DFT results

Fm-3m CaO(100)/R-3m Al4C3(0001) interface | r²SCAN+rVV10 with HSE06 band edges | valence band offset (CaO relative to Al4C3): -1.93 eV | conduction band offset (CaO relative to Al4C3): 1.24 eV
Hf5Sb4 (space group I4/m) | r2SCAN meta-GGA | E_f: -0.5 eV/atom
Pm-3m HfIr3(110)/Fm-3m LaN(100) stack, lattice match 2 | r²SCAN+rVV10 with HSE06 band edges (remark: this method failed a lab check: a barrier's change between two metals on one substrate) | Schottky barrier to the conduction band: -0.352 eV | Schottky barrier to the valence band: 0.994 eV
C2/m NbAs2(10-1)/Fm-3m LaP(100) stack | r²SCAN+rVV10 with HSE06 band edges (remark: this method failed a lab check: a barrier's change between two metals on one substrate) | Schottky barrier to the conduction band: -0.412 eV | Schottky barrier to the valence band: 0.486 eV
La3Pb (space group Pm-3m) | r2SCAN meta-GGA | modulus of rigidity (G): 23 GPa | Young modulus: 58 GPa
AuIn2(111)/ML MoS2 | r²SCAN+rVV10 with HSE06 band edges (remark: this method failed a lab check: a barrier's change between two contacts, against spectra) | Schottky barrier to the conduction band: 0.412 eV | Schottky barrier to the valence band: 1.67 eV
R-3m Ba3V2O8(0001)/C2/c Ta2O5(100) interface | r²SCAN+rVV10 with HSE06 band edges | valence band offset (Ba3V2O8 relative to Ta2O5): 3.44 eV | conduction band offset (Ba3V2O8 relative to Ta2O5): 4.10 eV
I4/mmm TiAl3(101) on Fm-3m BaSe(100) | r²SCAN+rVV10 (remark: this method failed a lab check: work of separation) | work of separation: 0.864 J/m²
R-3m Ge4As2Te7(0001)/P4mm BaTiO3(110) | r²SCAN+rVV10 | work of separation: 0.336 J/m² | shortest distance across the interface: 2.80 Å
R-3c LaAlO3(10-14) on R3c BiAlO3(11-20) | r²SCAN+rVV10 | shortest distance across the interface: 1.87 Å
Y5ZrN6 (space group C2/m) | r2SCAN meta-GGA | net magnetization: 0.0 μ_B/atom
P63mc MgTe(11-20) on Cmc21 Bi2GeO5(100) | r²SCAN+rVV10 with HSE06 band edges | valence band offset (MgTe relative to Bi2GeO5): 1.91 eV | conduction band offset (MgTe relative to Bi2GeO5): 1.49 eV
Fm-3m CaO(100)/R-3c Cr2O3(10-11) | r²SCAN+rVV10 | work of separation: 1.23 J/m² | shortest distance across the interface: 1.96 Å | interfacial dipole: -3.10 eV
Pmmn Cu3Ge(100)/P21/m HfSe3(001) stack | r²SCAN+rVV10 with HSE06 band edges (remark: this method failed a lab check: a barrier's change between two metals on one substrate) | Schottky barrier to the conduction band: 0.109 eV | Schottky barrier to the valence band: 0.717 eV
Fm-3m LaH2(111) on Fm-3m SrF2(111) | r²SCAN+rVV10 | shortest distance across the interface: 2.52 Å | interfacial dipole: 0.742 eV
F-43m CdS(111)B/P63/mmc CaIn2P2(0001) interface, lattice match 3 | r²SCAN+rVV10 with HSE06 band edges | valence band offset (CdS relative to CaIn2P2): -1.01 eV | conduction band offset (CdS relative to CaIn2P2): -0.0439 eV
I4/mcm Mo2B(001)/Pnma YScO3(100) stack | r²SCAN+rVV10 with HSE06 band edges (remark: this method failed a lab check: a barrier's change between two metals on one substrate) | Schottky barrier to the conduction band: 1.90 eV | Schottky barrier to the valence band: 4.41 eV
SrCa (space group P-6m2) | r2SCAN meta-GGA | V/N: 50 Å³/atom
R-3 Ba2BiSbO6(10-14)/I-42d CuInS2(101) interface | r²SCAN+rVV10 with HSE06 band edges | valence band offset (Ba2BiSbO6 relative to CuInS2): -0.988 eV | conduction band offset (Ba2BiSbO6 relative to CuInS2): 0.525 eV
Hf2Ti2N3 (space group C2/m) | r2SCAN meta-GGA | E_f: -1.7 eV/atom
C2/m CuAl(001)/P4/nmm BaHfN2(001) stack | r²SCAN+rVV10 with HSE06 band edges (remark: this method failed a lab check: a barrier's change between two metals on one substrate) | Schottky barrier to the conduction band: 0.0809 eV | Schottky barrier to the valence band: 2.06 eV
CdSe(000-1)–Nb interface | r2SCAN meta-GGA | interface energy: 0.0644 J/m²
Cmc21 Rb2Se3(110)/Fd-3m Si(111) interface | r²SCAN+rVV10 with HSE06 band edges | valence band offset (Rb2Se3 relative to Si): -0.776 eV | conduction band offset (Rb2Se3 relative to Si): -0.348 eV
Os(0001) on MgO(001) (rock salt structure) | r²SCAN+rVV10 | equilibrium interfacial distance d0: 3.01 Å
PbSnxTi1−xO3 (x = 0.5)/LaAlxY1−xO3 (x = 0.5) on SrTiO3(001) | a dielectric-dependent hybrid with spin–orbit coupling (remark: this method failed a lab check: barrier for electrons) | conduction band offset (LaAl0.5Y0.5O3 relative to PbSn0.5Ti0.5O3): 2.58 eV
Fm-3m Al(110)/R-3m PtCoO2(01-12), lattice match 3 | r²SCAN+rVV10 | work of separation: 2.78 J/m² | shortest distance across the interface: 1.83 Å | V_CPD: -0.848 eV
InxAl1−xP (x = 0.5625)/InxGa1−xP (x = 0.75) on GaAs(001) | HSE06 with spin–orbit coupling | conduction band offset (In0.75Ga0.25P relative to In0.5625Al0.4375P): -0.296 eV | valence band offset (In0.5625Al0.4375P relative to In0.75Ga0.25P): -0.292 eV | calculated band gap Eg of In0.5625Al0.4375P: 2.20 eV | calculated band gap Eg of In0.75Ga0.25P: 1.61 eV
monolayer MoSSe (Se side down) on Mo(111) | r²SCAN+rVV10 | rigid work of separation: 1.59 J/m² | monolayer–substrate separation: 2.05 Å | work function Φ of the contact: 4.03 eV | vacuum-level shift ΔE_vac upon sheet adsorption: 1.02 eV
Im-3m Cs(110)/Fm-3m PbF2(110) | r²SCAN+rVV10 | shortest distance across the interface: 2.80 Å | interfacial dipole: -0.310 eV
Pm-3m SrMg(100) on Im-3m Nb(100) | r²SCAN+rVV10 | work of separation: 2.28 J/m² | shortest distance across the interface: 2.87 Å | V_CPD: -0.214 eV
Pm-3m Ni3Ge(100)/Fm-3m K2SnCl6(100), lattice match 2 | r²SCAN+rVV10 | shortest distance across the interface: 2.33 Å | interfacial dipole: 1.30 eV
P63/mmc Mg(10-10)/I41/amd GdVO4(110) | r²SCAN+rVV10 | shortest distance across the interface: 2.02 Å | interfacial dipole: -0.988 eV